- aqueous [Y(NH3)(OH)(H2O)6]²⁺, dodecahedral, singlet: ωB97M-V/SMD//B3LYP-D4 with no outer waters WBI of the Y–N bond to ammonia 0.32, Wiberg index for the yttrium–hydroxide bond 0.69, lowest Wiberg index between yttrium and an aqua ligand 0.26, WBI_max(Y–OH₂) 0.30